First-principles data

Calculations on a Zn atom (neighbours O at 1.89, 1.98 and 2.00 Å; nearest metal Ga at 2.78 Å; 2.04 Å from the defect) at an O vacancy (charge +1; the missing O was bonded to 1 Ga and 2 Zn; nearest metals Ga at 1.5 Å, Zn at 2.0 Å, Zn at 2.0 Å, Ga at 2.9 Å and Ga at 3.0 Å) in InGaZnO₄ (amorphous, quench rate = 3 K/ps) with r²SCAN (remark: a learned potential made the glass; this form is never the stable one in HSE06) yield a local s spin magnetization inside the PAW sphere of 0.018 electrons, an α minus β p-electron population in the atom's PAW sphere of 0.028 electrons and a local d spin magnetization in the PAW sphere of 0.016 electrons.